Computed values

optPBE-vdW gives MgScTa [P3m1] a theoretical E$_{gap}$ of 0.00 eV.